Y2AuSn3 [Fmmm]
functional: r2SCAN
energy of formation: -0.55 eV/atom

MgAu3Zn [P2_1/m]
functional: r2SCAN
energy of formation: -0.37 eV/atom

BaGa2GeO6 [C2/c]
functional: r2SCAN
energy of formation: -2.20 eV/atom

HfRh2Ag [P4/mmm]
functional: r2SCAN
energy of formation: -0.56 eV/atom